DFT results

With r²SCAN, we obtain for a (100) slab of orthorhombic NiCu₂ in Immm, #71 (6.2 Å thick layer) a mean density of states in a window of roughly ±0.2 eV centred on EF of 0.665 states/eV per atom.
With GGA-PBE, we obtain for antimony incorporated on the selenium sublattice in rocksalt SnSe in Fm3̄m, #225 (12.5% Sb doping) (remark: doubtful: the k-mesh, or the interpolation on it, may be too coarse) a cell length a of 6.050 angstrom, a mean dopant-site bond length (CN = 6) of 3.041 angstrom and a change in average atomic volume of 0.129 %.
Calculations on a neutral In vacancy in ScZnInO4 in Imma (28-atom cell) with HSE06 yield a theoretical largest eigenvalue gap in the neighborhood of the Fermi level of 2.324 eV, a theoretical HOMO-LUMO energy gap ΔEHL of 0.181 eV, a total spin moment ms of the cell of 3 μ_B and a maximum local spin moment of 0.467 μ_B.
Calculations on orthorhombic Ta₂O₅ in Cmmm, #65 with GGA-PBEsol yield an E_f of -2.89 eV/atom. Experimentally, Ta2O5 (phase not stated) has a formation enthalpy of -2031.8 kJ/mol.